Within GGA-PBEsol, tetragonal MgBa2S2Cl2 (I4/mmm, no. 139) (remark: without LO-TO splitting) is found to have a highest zone-center phonon of 389 cm-1.
cubic PtGe (platinum monogermanide) (P213, no. 198) was studied in HSE (remark: without LO-TO splitting), where its highest zone-center phonon equals 193 cm-1.
orthorhombic AuPdZr4 (Cmmm, no. 65) was studied in GGA-PBEsol (remark: without LO-TO splitting), where its highest zone-center phonon equals 220 cm-1.
Within PET-OMat-S (machine-learned potential), tetragonal SnCu2BeSe4 (I-42m, no. 121) (in the unit cell of BeCu2SnS4) (remark: without LO-TO splitting) is found to have a highest zone-center phonon of 643 cm-1.